ruthenium aluminide (Pm3̄m, #221), bound O–vacancy pair, with the vacancy on the Ru site, by r²SCAN (remark: not checked against measurements) → log10 of the vacancies per host atom needed to trap half of the O (100 °C) -14.1, log10 of the vacancies per host atom needed to trap half of the O (400 °C) -8.2, log10 of the vacancies per host atom needed to trap half of the O (800 °C) -5.5